Relaxed structures from a DFT study of interstitial H in amorphous In-Si oxide (In:Si = 5:1)

They can include metastable forms and reference structures, such as a clean host or a free molecule. Learned potentials proposed many of the starting structures, and made any amorphous part.

A periodic cell (HIn50O95Si10, charge +1), relaxed in r2SCAN:
156
Lattice="12.6622 0 0 0 12.6622 0 0 0 12.6622" pbc="T T T"
Si 11.615 6.525 0.014
O 8.134 2.387 0.083
O 0.484 2.765 0.061
O 12.66 5.297 0.11
Si 11.52 2.521 0.21
O 11.137 0.947 0.343
O 9.242 8.526 0.305
O 5.174 9.365 0.317
O 1.692 9.857 0.281
O 4.934 12.074 0.349
O 1.276 0.018 0.537
O 11.619 10.657 0.651
O 9.037 11.846 0.693
O 5.724 2.567 0.758
O 5.604 5.304 0.831
In 6.968 11.244 0.775
In 3.963 3.889 0.887
In 3.487 10.629 0.981
O 3.079 1.959 1.056
Si 7.21 2.189 1.425
O 2.333 5.13 1.381
Si 2.654 6.734 1.498
O 10.943 6.697 1.491
In 0.175 9.01 1.518
O 11.202 3.304 1.621
O 6.933 0.632 1.809
In 8.843 7.182 1.797
In 0.516 4.245 1.92
In 10.822 12.267 1.895
In 4.724 0.856 1.956
O 1.427 7.419 2.339
In 5.48 8.439 2.331
In 1.527 0.91 2.393
O 7.678 3.33 2.474
O 6.871 10.076 2.455
O 3.915 6.918 2.556
O 3.772 9.637 2.746
O 3.147 12.233 2.722
In 6.289 4.958 2.826
O 7.001 6.934 2.781
O 4.423 4.202 2.914
O 9.457 1.319 3.092
O 12.355 0.238 3.154
O 1.522 2.848 3.31
In 9.8 3.376 3.254
O 12.005 8.969 3.375
O 9.544 11.504 3.397
O 9.595 5.401 3.501
In 11.393 6.837 3.648
O 12.618 5.22 3.658
O 5.059 1.726 3.788
O 9.471 7.904 3.802
Si 8.94 0.203 4.139
In 10.251 9.759 4.325
In 3.582 3.141 4.418
In 2.76 6.981 4.381
In 6.859 10.567 4.442
In 3.357 10.766 4.404
O 5.633 8.825 4.575
O 7.403 12.63 4.557
O 7.071 4.814 4.759
O 11.059 2.894 4.987
In 0.5 3.762 5.046
In 8.439 6.399 4.99
In 11.816 0.47 5.152
O 2.431 4.932 5.152
O 2.336 8.907 5.174
O 11.608 10.969 5.423
O 5.107 11.391 5.445
O 8.555 10.07 5.55
O 1.891 11.819 5.526
O 9.752 0.376 5.577
In 5.623 0.884 5.567
O 0.823 1.583 5.691
O 4.539 6.734 5.655
O 11.809 7.702 5.689
In 0.46 9.61 5.727
O 3.411 1.445 5.825
Si 5.569 7.957 5.927
O 7.174 2.498 6.136
O 4.934 3.839 6.085
Si 6.555 4.017 6.082
Si 2.076 0.629 6.22
O 7.123 7.498 6.274
O 9.936 5.946 6.542
In 9.314 11.409 6.948
In 10.617 3.344 6.98
O 12.579 4.223 7.005
In 3.644 5.262 6.991
Si 10.876 7.217 6.951
O 5.099 8.815 7.243
O 7.148 4.934 7.252
O 2.286 6.819 7.447
O 9.945 8.483 7.41
O 5.974 0.376 7.575
In 5.333 11.021 7.647
O 1.836 0.617 7.846
O 11.643 1.631 7.834
O 0.833 9.592 7.784
In 7.936 8.537 7.897
In 2.929 8.714 7.981
O 7.567 10.556 7.989
O 3.304 10.747 8.034
In 7.533 1.814 8.104
O 2.433 3.879 8.111
O 10.957 11.086 8.143
O 11.796 7.051 8.298
O 8.855 0.27 8.443
In 0.787 2.495 8.408
In 0.757 5.716 8.381
H 9.057 5.798 8.523
O 9.335 3.236 8.585
O 4.61 5.311 8.999
In 11.666 9.285 8.956
In 1.653 11.499 9.049
In 10.985 0.207 9.184
O 6.17 2.934 9.238
In 6.71 5.056 9.2
O 8.824 5.75 9.472
In 3.823 3.259 9.591
O 12.392 4.242 9.647
O 7.295 7.971 9.757
O 5.618 10.827 9.811
In 7.814 11.517 9.858
O 3.517 8.399 10.089
In 10.366 4.37 10.177
O 0.142 12.589 10.186
O 1.81 2.534 10.272
O 1.571 6.299 10.32
O 10.118 9.107 10.335
O 0.587 9.87 10.353
In 3.719 6.345 10.691
O 9.825 12.024 10.742
O 2.735 12.025 10.882
In 4.801 12.353 10.89
O 7.069 0.498 10.982
O 4.367 1.727 10.953
In 5.779 8.995 10.989
In 8.962 7.503 11.073
O 6.723 4.53 11.226
In 6.373 2.448 11.33
In 1.149 4.37 11.273
In 1.637 8.328 11.318
O 5.628 6.864 11.404
O 3.385 4.372 11.485
O 10.586 6.139 11.468
O 10.601 2.85 11.558
O 7.551 10.301 11.591
In 2.227 1.267 11.845
In 0.421 11.357 11.902
In 9.2 0.83 12.031
In 9.82 10.269 12.102
Si 6.489 5.778 12.255
O 12.444 7.906 12.395
O 7.945 6.321 12.64
O 2.923 7.262 12.66

A periodic cell (HIn50O95Si10, charge +1), relaxed in HSE06:
156
Lattice="12.6622 0 0 0 12.6622 0 0 0 12.6622" pbc="T T T"
O 8.11 2.362 0.085
O 0.462 2.802 0.078
O 0.005 5.317 0.115
Si 11.501 2.566 0.224
O 9.191 8.543 0.292
O 5.181 9.342 0.331
O 1.707 9.861 0.302
O 11.11 0.993 0.36
O 4.939 12.057 0.365
O 1.225 0.071 0.491
O 11.626 10.653 0.622
O 9.055 11.856 0.694
O 5.713 2.547 0.758
O 5.617 5.285 0.801
In 6.989 11.274 0.803
In 3.968 3.894 0.878
O 3.079 1.965 1.044
In 3.518 10.591 0.995
Si 7.193 2.179 1.431
O 2.346 5.132 1.387
Si 2.667 6.737 1.485
O 10.896 6.684 1.45
In 0.177 8.993 1.514
O 11.191 3.336 1.637
O 6.919 0.63 1.835
In 8.818 7.177 1.772
In 0.526 4.247 1.914
In 10.848 12.265 1.863
In 4.707 0.851 1.95
In 1.534 0.919 2.35
O 1.455 7.436 2.313
In 5.502 8.463 2.355
O 7.663 3.321 2.471
O 3.929 6.928 2.538
O 6.868 10.123 2.478
O 6.972 6.94 2.719
O 3.125 12.229 2.686
In 6.295 4.965 2.801
O 3.821 9.669 2.78
O 4.444 4.183 2.898
O 12.423 0.119 3.107
O 9.495 1.324 3.124
O 1.497 2.832 3.316
In 9.779 3.388 3.26
O 11.939 8.86 3.321
O 9.634 11.501 3.401
O 9.536 5.417 3.466
O 12.634 5.234 3.63
In 11.324 6.774 3.601
O 5.011 1.693 3.791
O 9.414 7.884 3.803
Si 9.065 0.194 4.183
In 10.228 9.708 4.297
In 3.562 3.167 4.403
In 2.807 6.958 4.355
In 3.313 10.802 4.401
In 6.869 10.603 4.459
O 5.69 8.833 4.594
O 7.048 4.835 4.747
O 7.536 12.635 4.664
O 10.971 3.13 5.003
In 0.426 3.763 5.034
In 8.426 6.393 5.015
In 12.061 0.071 5.122
O 2.424 4.95 5.137
O 2.33 8.883 5.095
O 11.69 10.721 5.413
O 5.092 11.414 5.416
In 5.631 0.89 5.549
O 8.573 10.094 5.545
O 1.854 11.921 5.482
O 9.98 0.305 5.563
O 0.717 1.568 5.717
O 4.539 6.762 5.676
O 11.77 7.577 5.683
O 3.364 1.533 5.828
In 0.441 9.295 5.752
Si 5.573 7.98 5.948
O 7.131 2.511 6.13
O 4.909 3.871 6.057
Si 6.525 4.033 6.063
Si 2.047 0.708 6.226
O 7.118 7.51 6.317
O 9.848 5.968 6.592
In 9.292 11.432 6.949
In 10.626 3.297 7.002
O 12.603 4.207 7.024
In 3.627 5.266 6.991
Si 10.834 7.194 6.978
O 7.11 4.939 7.237
O 5.078 8.849 7.243
O 9.958 8.498 7.425
O 5.955 0.373 7.543
O 2.287 6.821 7.466
In 5.307 11.033 7.65
O 1.834 0.657 7.849
O 0.827 9.48 7.776
In 7.952 8.56 7.907
O 11.635 1.709 8.012
In 2.927 8.707 8.043
O 7.561 10.57 7.995
O 3.273 10.746 8.021
In 7.514 1.815 8.082
O 2.451 3.886 8.134
O 10.958 11.103 8.114
O 11.774 7.032 8.302
O 8.835 0.283 8.418
In 0.793 2.543 8.435
In 0.746 5.731 8.387
H 9.029 5.793 8.525
O 9.309 3.264 8.573
O 4.619 5.3 9.006
In 11.681 9.309 8.954
In 1.695 11.548 9.074
In 10.989 0.187 9.195
O 6.177 2.908 9.239
In 6.713 4.998 9.184
O 8.794 5.751 9.472
In 3.813 3.279 9.614
O 12.393 4.285 9.668
O 7.357 8.072 9.793
O 5.599 10.837 9.816
In 7.793 11.539 9.855
O 3.514 8.392 10.101
In 10.361 4.371 10.157
O 0.143 12.529 10.182
O 1.8 2.557 10.297
O 1.589 6.304 10.318
O 0.64 9.862 10.341
O 10.175 9.12 10.363
In 3.738 6.35 10.688
O 9.794 12.052 10.733
O 4.369 1.742 10.947
O 2.765 12.06 10.882
In 4.825 12.367 10.919
O 7.036 0.501 10.976
In 5.825 9.017 11.02
In 8.989 7.511 11.068
O 6.713 4.519 11.21
In 6.368 2.448 11.333
In 1.145 4.396 11.28
In 1.639 8.312 11.323
O 10.602 6.149 11.436
O 5.653 6.869 11.378
O 3.38 4.388 11.49
O 10.58 2.895 11.578
O 7.538 10.363 11.61
In 2.233 1.279 11.835
In 0.451 11.331 11.902
In 9.208 0.84 12.043
In 9.812 10.276 12.102
Si 6.499 5.775 12.231
O 12.445 7.906 12.399
O 7.959 6.304 12.611
O 2.931 7.255 12.646
Si 11.609 6.526 12.659

A periodic cell (HIn50O95Si10, charge -1), relaxed in r2SCAN:
156
Lattice="12.6622 0 0 0 12.6622 0 0 0 12.6622" pbc="T T T"
O 7.912 6.14 0.048
Si 11.668 6.504 0.012
O 8.133 2.357 0.072
Si 11.453 2.417 0.085
O 0.056 5.278 0.133
O 2.838 7.206 0.134
O 11.102 0.834 0.245
O 9.092 8.428 0.226
O 5.124 9.401 0.339
O 1.655 9.843 0.323
O 4.913 12.096 0.341
O 1.313 12.616 0.528
O 11.556 10.598 0.671
O 8.991 11.766 0.695
O 5.713 2.557 0.76
In 6.912 11.181 0.786
In 3.953 3.89 0.926
O 5.516 5.362 0.945
O 3.057 1.951 1.033
In 3.44 10.67 0.985
Si 7.204 2.179 1.418
O 11.091 3.224 1.453
O 2.304 5.048 1.511
O 10.973 6.74 1.461
Si 2.561 6.664 1.641
In 0.149 8.974 1.56
O 6.929 0.621 1.797
In 0.487 4.061 1.844
In 8.816 7.099 1.773
In 10.758 12.237 1.889
In 4.725 0.865 1.958
In 1.541 0.88 2.381
O 1.25 7.274 2.439
In 5.338 8.399 2.392
O 7.657 3.307 2.476
O 6.735 10.073 2.484
O 3.63 9.618 2.727
O 3.162 12.228 2.73
O 3.74 6.926 2.752
O 6.939 6.979 2.837
O 4.466 4.133 2.946
In 6.307 4.958 2.884
O 12.299 0.38 3.041
O 9.452 1.339 3.104
In 9.84 3.44 3.171
O 1.53 2.799 3.319
O 9.4 5.445 3.266
O 12.045 8.974 3.428
O 9.522 11.509 3.442
O 12.186 4.828 3.472
In 11.423 6.755 3.569
O 9.521 7.97 3.667
O 4.995 1.677 3.814
Si 8.903 0.224 4.144
In 3.547 3.145 4.442
In 10.357 9.771 4.418
In 3.41 10.739 4.424
In 6.886 10.534 4.46
O 7.36 12.619 4.527
In 2.361 7.047 4.608
O 5.514 8.889 4.596
O 7.136 4.851 4.791
In 8.433 6.559 4.872
In 11.731 0.698 5.034
O 11.007 2.84 4.991
In 0.462 3.851 5.042
O 2.362 4.884 5.185
O 2.301 9.062 5.312
O 11.659 11.3 5.317
O 0.141 6.808 5.357
O 5.124 11.402 5.469
O 1.931 11.877 5.528
O 9.647 0.446 5.607
In 5.62 0.889 5.586
O 8.585 10.032 5.563
O 0.817 1.649 5.72
O 4.419 6.776 5.658
In 0.516 10.047 5.846
O 3.409 1.493 5.903
O 10.317 6.311 5.898
Si 5.487 7.962 5.919
O 7.14 2.521 6.14
O 4.936 3.892 6.059
Si 6.564 4.062 6.095
Si 2.056 0.684 6.245
O 7.055 7.528 6.204
O 11.341 8.822 6.166
Si 11.576 7.225 6.387
In 9.259 11.439 6.931
In 10.602 3.188 6.998
O 12.524 4.15 7.034
In 3.673 5.287 7.013
O 7.106 4.976 7.278
O 5.055 8.806 7.258
O 2.307 6.839 7.477
O 6.009 0.363 7.582
In 5.362 10.998 7.647
H 9.601 7.992 7.789
O 1.801 0.621 7.865
O 11.634 1.556 7.891
In 7.961 8.421 7.933
O 0.899 9.751 7.879
O 11.946 7.136 7.998
In 2.94 8.749 7.991
O 7.546 10.485 7.976
In 7.541 1.819 8.099
O 2.409 3.933 8.141
O 3.345 10.785 8.074
O 10.88 10.975 8.128
In 0.765 2.496 8.404
In 0.776 5.684 8.381
O 8.843 0.24 8.467
O 9.271 3.203 8.516
In 11.695 9.205 8.915
O 4.625 5.311 9.041
In 1.665 11.496 9.088
In 10.974 0.099 9.197
O 6.205 2.938 9.251
In 6.786 5.079 9.258
In 3.832 3.304 9.62
O 12.345 4.26 9.643
O 8.701 5.65 9.787
O 7.17 7.951 9.779
O 5.612 10.828 9.818
In 7.787 11.461 9.835
In 10.274 4.383 10.148
O 3.505 8.395 10.143
O 0.124 12.551 10.219
O 1.804 2.527 10.255
O 1.569 6.296 10.325
O 10.144 8.983 10.313
O 0.549 9.824 10.403
In 3.721 6.334 10.742
O 9.793 11.914 10.736
O 4.357 1.725 10.932
O 2.744 12.015 10.887
In 4.8 12.354 10.88
O 7.075 0.48 10.965
In 8.919 7.347 11.029
In 5.754 8.988 11.017
In 1.114 4.36 11.246
In 6.366 2.431 11.328
O 6.405 4.511 11.295
O 10.578 2.729 11.405
In 1.652 8.316 11.375
O 3.324 4.369 11.526
O 10.673 6.118 11.469
O 5.574 6.904 11.549
O 7.514 10.292 11.592
In 2.207 1.246 11.826
In 0.349 11.312 11.935
In 9.121 0.734 12.008
In 9.774 10.157 12.08
Si 6.406 5.755 12.341
O 12.481 7.894 12.414
O 0.426 2.685 12.65

A periodic cell (HIn50O95Si10, charge -1), relaxed in HSE06:
156
Lattice="12.6622 0 0 0 12.6622 0 0 0 12.6622" pbc="T T T"
O 0.393 2.718 0.011
O 7.901 6.155 0.041
Si 11.647 6.497 0.027
O 8.109 2.34 0.065
Si 11.418 2.467 0.107
O 0.05 5.287 0.144
O 2.849 7.2 0.137
O 9.11 8.426 0.218
O 11.034 0.893 0.261
O 4.906 12.06 0.349
O 5.131 9.358 0.352
O 1.67 9.841 0.355
O 1.221 0.009 0.485
O 11.567 10.603 0.646
O 5.691 2.535 0.741
O 9.001 11.755 0.7
In 6.926 11.19 0.804
In 3.942 3.884 0.916
O 5.517 5.335 0.919
O 3.051 1.941 1.001
In 3.478 10.608 1.004
Si 7.177 2.173 1.405
O 11.076 3.26 1.487
O 2.309 5.054 1.519
O 10.934 6.694 1.467
Si 2.588 6.665 1.646
In 0.151 8.963 1.565
O 6.906 0.618 1.789
In 8.807 7.113 1.768
In 4.699 0.851 1.936
In 0.484 4.079 1.854
In 10.778 12.229 1.86
In 1.53 0.888 2.338
In 5.37 8.389 2.414
O 7.632 3.302 2.457
O 1.304 7.306 2.45
O 6.75 10.074 2.486
O 3.772 6.921 2.748
O 3.12 12.21 2.684
O 6.937 6.956 2.804
O 3.706 9.631 2.763
O 4.48 4.092 2.926
In 6.296 4.954 2.864
O 12.296 0.401 2.999
O 9.437 1.346 3.13
In 9.808 3.425 3.18
O 1.532 2.79 3.308
O 9.406 5.428 3.31
O 11.961 8.893 3.371
O 9.562 11.515 3.428
O 12.243 4.866 3.492
In 11.359 6.728 3.593
O 9.456 7.975 3.672
O 4.937 1.624 3.804
Si 8.923 0.206 4.149
In 3.543 3.148 4.431
In 10.364 9.765 4.416
In 3.395 10.767 4.42
In 6.891 10.529 4.459
O 7.38 12.602 4.529
In 2.339 7.07 4.584
O 5.581 8.86 4.611
O 7.11 4.869 4.781
In 8.418 6.565 4.882
In 11.742 0.685 4.98
O 11.017 2.833 4.988
In 0.474 3.85 5.042
O 2.366 4.893 5.181
O 11.725 11.29 5.231
O 2.273 9.089 5.255
O 0.174 6.839 5.363
O 5.122 11.388 5.454
O 9.679 0.413 5.606
In 5.617 0.872 5.559
O 8.598 10.063 5.552
O 1.958 11.896 5.551
O 0.796 1.638 5.721
O 4.397 6.803 5.686
O 3.397 1.528 5.907
O 10.35 6.374 5.851
Si 5.493 7.96 5.943
In 0.539 10.073 5.886
O 4.918 3.914 6.039
O 7.106 2.522 6.112
Si 6.542 4.066 6.077
Si 2.056 0.709 6.249
O 11.373 8.856 6.157
O 7.053 7.509 6.253
Si 11.61 7.264 6.375
In 9.236 11.435 6.948
In 10.642 3.157 6.994
O 12.538 4.146 7.029
In 3.656 5.289 7.009
O 7.09 4.955 7.269
O 5.054 8.822 7.267
O 6.029 0.349 7.537
O 2.326 6.845 7.541
In 5.364 11.004 7.65
H 9.601 8.019 7.765
O 1.808 0.646 7.869
O 0.915 9.777 7.904
O 11.643 1.577 7.971
In 7.561 1.817 8.05
O 11.961 7.168 7.988
In 7.963 8.425 7.961
O 7.544 10.486 7.995
In 2.962 8.746 8.057
O 3.359 10.776 8.1
O 10.877 10.973 8.108
O 2.403 3.939 8.156
In 0.771 2.517 8.411
In 0.769 5.703 8.39
O 8.835 0.24 8.465
O 9.284 3.226 8.47
In 11.712 9.225 8.934
O 4.635 5.263 9.047
In 1.685 11.518 9.079
In 10.97 0.074 9.199
In 6.808 5.003 9.247
O 6.279 2.898 9.254
In 3.793 3.314 9.642
O 12.342 4.297 9.637
O 8.692 5.657 9.785
O 7.215 8.02 9.822
O 5.605 10.832 9.834
In 7.766 11.466 9.851
In 10.271 4.399 10.128
O 3.505 8.375 10.164
O 0.113 12.474 10.199
O 1.771 2.538 10.274
O 1.576 6.287 10.34
O 10.168 8.99 10.322
O 0.573 9.77 10.425
In 3.73 6.32 10.727
O 9.768 11.928 10.735
O 4.357 1.725 10.889
O 2.739 12.037 10.884
In 4.793 12.349 10.902
O 7.048 0.456 10.997
In 8.932 7.35 11.031
In 5.778 8.987 11.045
In 6.362 2.414 11.315
In 1.087 4.372 11.255
O 6.421 4.491 11.287
O 10.564 2.805 11.429
In 1.65 8.277 11.402
O 3.303 4.37 11.528
O 10.678 6.128 11.461
O 5.58 6.883 11.516
O 7.508 10.313 11.618
In 2.182 1.247 11.814
In 0.385 11.272 11.924
In 9.097 0.718 12.028
In 9.774 10.157 12.076
Si 6.409 5.741 12.321
O 12.476 7.881 12.452

A periodic cell (In50O95Si10), relaxed in r2SCAN:
155
Lattice="12.6622 0 0 0 12.6622 0 0 0 12.6622" pbc="T T T"
O 8.178 2.374 0.036
O 0.48 2.642 0.036
O 7.903 6.283 0.012
O 2.909 7.22 0.04
Si 11.499 2.408 0.129
O 0.016 5.209 0.134
Si 11.606 6.426 0.066
O 11.153 0.815 0.243
O 9.313 8.426 0.156
O 5.174 9.448 0.293
O 1.662 9.798 0.333
O 4.96 12.122 0.34
O 1.494 12.528 0.545
O 5.769 2.583 0.735
O 11.59 10.588 0.698
O 9.013 11.768 0.665
In 6.934 11.187 0.752
In 3.995 3.88 0.851
O 5.548 5.366 0.874
In 3.422 10.739 0.943
O 3.111 1.951 1.017
Si 7.258 2.203 1.389
O 2.354 5.066 1.392
O 11.138 3.189 1.518
O 10.809 6.507 1.488
Si 2.667 6.661 1.533
In 0.201 8.957 1.618
In 8.786 7.279 1.741
O 6.986 0.649 1.785
In 0.576 4.033 1.837
In 10.779 12.226 1.884
In 4.788 0.892 1.963
In 5.391 8.452 2.287
In 1.61 0.887 2.375
O 7.729 3.352 2.429
O 1.443 7.315 2.423
O 6.865 10.023 2.446
O 3.917 6.897 2.59
O 3.657 9.632 2.662
In 6.286 4.955 2.817
O 6.987 6.966 2.812
O 3.24 12.257 2.763
O 4.44 4.146 2.892
O 12.35 0.401 2.979
O 9.484 1.287 3.098
In 9.847 3.369 3.215
O 1.61 2.79 3.335
O 12.019 8.756 3.445
O 9.563 11.452 3.431
O 12.467 4.949 3.452
In 11.319 6.643 3.605
O 9.455 7.932 3.708
O 5.101 1.74 3.799
O 9.564 5.317 3.755
Si 8.961 0.168 4.144
In 3.586 3.149 4.427
In 2.627 7.071 4.372
In 10.404 9.72 4.428
In 6.928 10.501 4.438
In 3.446 10.725 4.391
O 5.465 8.907 4.532
O 7.421 12.576 4.54
O 6.997 4.875 4.749
In 8.296 6.566 4.906
In 11.826 0.654 4.985
O 11.112 2.8 4.972
In 0.493 3.872 5.053
O 2.363 4.989 5.141
O 11.784 11.241 5.15
O 2.285 9.007 5.207
O 5.169 11.386 5.441
O 9.739 0.4 5.589
In 5.66 0.87 5.559
O 4.385 6.797 5.623
O 8.622 10 5.569
O 1.996 11.836 5.564
O 0.88 1.614 5.705
O 11.74 6.346 5.664
O 3.473 1.459 5.854
Si 5.409 8.018 5.881
In 0.578 10.038 5.893
O 7.111 2.532 6.119
O 4.885 3.91 6.085
Si 6.513 4.069 6.076
Si 2.122 0.666 6.241
O 6.941 7.57 6.18
O 11.36 8.898 6.269
Si 11.088 7.357 6.709
O 9.453 7.163 6.786
In 9.278 11.435 6.934
In 10.672 3.09 6.986
In 3.593 5.322 7
O 12.585 4.091 7.065
O 7.133 4.984 7.223
O 4.973 8.846 7.215
O 2.211 6.864 7.5
O 6.083 0.324 7.553
In 5.386 10.991 7.627
In 8.014 8.324 7.824
O 1.889 0.646 7.867
O 11.721 1.523 7.903
O 0.951 9.782 7.926
In 2.932 8.756 8.05
O 7.65 10.383 7.983
In 7.569 1.826 8.072
O 2.466 3.902 8.129
O 3.381 10.802 8.088
O 10.968 11.037 8.067
O 11.753 7.223 8.218
In 0.836 2.509 8.4
In 0.649 5.754 8.374
O 8.864 0.229 8.459
O 9.322 3.158 8.486
O 4.647 5.352 8.988
In 11.746 9.306 8.968
In 1.739 11.55 9.101
In 11.025 0.112 9.202
O 6.236 2.96 9.219
In 6.81 5.134 9.205
In 3.885 3.308 9.581
O 12.361 4.269 9.641
O 8.758 5.638 9.723
O 7.222 7.863 9.661
O 5.674 10.825 9.787
In 7.839 11.435 9.815
In 10.299 4.357 10.145
O 3.498 8.413 10.132
O 10.021 9.038 10.141
O 0.177 12.523 10.244
O 1.824 2.527 10.274
O 1.542 6.309 10.32
O 0.511 9.793 10.475
In 3.719 6.351 10.671
O 9.845 11.925 10.722
O 4.41 1.74 10.913
O 2.829 12.009 10.889
In 4.882 12.369 10.868
O 7.112 0.47 10.952
In 8.977 7.336 10.971
In 5.792 8.984 10.958
In 1.135 4.362 11.239
O 6.501 4.543 11.25
In 6.421 2.455 11.291
O 10.633 2.735 11.442
O 10.691 6.109 11.441
In 1.594 8.266 11.395
O 3.364 4.384 11.466
O 5.587 6.925 11.471
O 7.56 10.247 11.568
In 2.271 1.236 11.817
In 9.17 0.748 11.996
In 9.816 10.19 12.027
In 0.382 11.31 11.977
Si 6.433 5.795 12.278
O 12.451 7.816 12.553

A periodic cell (HIn50O95Si10, charge +1), relaxed in r2SCAN:
156
Lattice="12.6622 0 0 0 12.6622 0 0 0 12.6622" pbc="T T T"
O 0.437 2.803 0.008
Si 11.715 6.601 0.046
O 2.931 7.284 0.029
O 8.118 2.372 0.073
Si 11.466 2.558 0.126
O 0.106 5.383 0.134
O 7.96 6.172 0.061
O 11.049 0.989 0.283
O 9.148 8.459 0.269
O 5.243 9.386 0.338
O 1.716 9.907 0.285
O 4.939 12.067 0.302
O 1.171 0.093 0.477
O 11.592 10.64 0.609
O 8.999 11.783 0.644
In 6.935 11.152 0.747
O 5.711 2.558 0.764
In 3.967 3.89 0.923
O 5.575 5.327 0.932
O 3.064 1.958 1.034
In 3.534 10.598 0.986
Si 7.198 2.165 1.42
O 2.362 5.138 1.446
O 11.163 3.356 1.535
Si 2.668 6.744 1.529
O 11.05 6.826 1.517
In 0.209 9.057 1.545
O 6.921 0.605 1.789
In 8.892 7.085 1.799
In 10.793 12.273 1.817
In 4.714 0.84 1.917
In 0.517 4.222 1.881
In 1.524 0.905 2.344
O 1.447 7.45 2.364
In 5.529 8.406 2.373
O 7.659 3.299 2.481
O 6.923 10.037 2.464
O 3.931 6.931 2.587
O 3.123 12.202 2.657
O 3.845 9.642 2.764
In 6.312 4.931 2.896
O 7.049 6.907 2.871
O 9.454 1.329 3.05
O 4.446 4.179 2.958
O 12.353 0.197 3.075
In 9.796 3.396 3.179
O 1.522 2.83 3.281
O 9.547 5.433 3.353
O 12.072 9.029 3.425
O 9.56 11.526 3.364
O 12.613 5.203 3.614
In 11.455 6.862 3.652
O 5 1.665 3.777
O 9.543 7.909 3.802
Si 8.951 0.221 4.111
In 10.252 9.788 4.298
In 3.592 3.137 4.447
In 2.785 6.984 4.409
In 6.863 10.577 4.43
In 3.34 10.773 4.391
O 5.695 8.806 4.6
O 7.419 12.639 4.556
O 7.133 4.772 4.832
O 11.081 2.931 4.879
In 8.446 6.424 4.929
In 0.532 3.765 4.997
In 11.841 0.397 5.062
O 2.447 4.932 5.154
O 2.357 8.92 5.172
O 11.609 10.953 5.442
O 5.101 11.374 5.424
O 9.785 0.391 5.538
In 5.599 0.852 5.548
O 8.565 10.094 5.522
O 1.885 11.852 5.492
O 0.768 1.578 5.682
O 4.574 6.72 5.655
O 11.926 7.623 5.683
In 0.445 9.551 5.691
O 3.377 1.484 5.854
Si 5.606 7.938 5.948
O 4.954 3.865 6.12
Si 6.578 3.986 6.148
Si 2.041 0.649 6.213
O 7.115 2.434 6.167
O 7.146 7.447 6.318
O 10.043 5.859 6.364
In 10.695 3.411 6.847
Si 10.92 7.132 6.894
In 9.296 11.434 6.92
O 12.651 4.219 6.971
In 3.668 5.282 7.01
O 5.082 8.794 7.242
O 9.981 8.417 7.285
O 7.224 4.808 7.371
O 2.289 6.84 7.403
O 5.872 0.315 7.572
In 5.32 10.95 7.63
O 1.777 0.624 7.832
O 0.8 9.576 7.763
In 8.035 8.47 7.939
O 11.562 1.768 7.951
H 8.618 4.107 8.03
In 2.917 8.713 7.982
O 7.589 10.492 7.982
O 3.278 10.739 8.021
In 7.349 1.722 8.146
O 2.456 3.928 8.143
O 10.91 11.077 8.145
O 9.245 3.395 8.329
O 11.783 6.994 8.282
O 8.815 0.3 8.411
In 0.782 2.527 8.422
In 0.795 5.73 8.374
In 11.631 9.252 8.926
O 4.635 5.405 9.014
In 1.616 11.493 9.019
In 10.965 0.21 9.172
O 6.133 2.984 9.249
In 6.745 5.372 9.29
In 3.878 3.31 9.601
O 12.4 4.297 9.636
O 8.787 5.711 9.725
O 7.155 7.796 9.666
O 5.608 10.824 9.791
In 7.814 11.488 9.824
O 3.555 8.42 10.112
In 10.393 4.54 10.198
O 10.01 9.034 10.245
O 0.121 12.586 10.155
O 1.826 2.567 10.257
O 1.605 6.34 10.313
O 0.565 9.861 10.331
In 3.745 6.36 10.748
O 9.806 11.98 10.71
In 4.769 12.354 10.842
O 7.088 0.531 10.884
O 2.704 12.029 10.851
O 4.356 1.722 10.952
In 5.759 8.985 10.966
In 8.928 7.369 11.075
In 6.36 2.47 11.322
In 1.16 4.4 11.258
O 6.514 4.549 11.257
In 1.669 8.362 11.319
O 10.585 2.902 11.457
O 3.381 4.387 11.509
O 10.691 6.214 11.529
O 5.638 6.909 11.534
O 7.536 10.253 11.529
In 2.215 1.281 11.809
In 0.41 11.357 11.873
In 9.123 0.779 11.995
In 9.79 10.188 12.057
Si 6.462 5.755 12.343
O 12.51 7.989 12.403
